| Formula | Symmetry | Method | Remark | Most negative phonon frequency [cm⁻¹] | ω_max [cm⁻¹] | Highest zone-center longitudinal optical phonon frequency [cm⁻¹] |
|---|---|---|---|---|---|---|
| C1 Cd1 F1 O3 Rb1 | P-6m2, hexagonal | r2SCAN | has imaginary modes | -246 | 1543 | 1543 |
| Cu1 Nd1 O1 Te1 | P4/nmm, tetragonal | r2SCAN | has imaginary modes | -17 | 531 | 523 |